Computed values

When AlSb (F-43m) is calculated with DFT (PBEsol), the Al–Sb interatomic distance (4 closest Sb neighbours) is 2.67 Å and the spring constant along the Al–Sb axis for each of the 4 nearest Sb atoms is 5.0 eV/Å².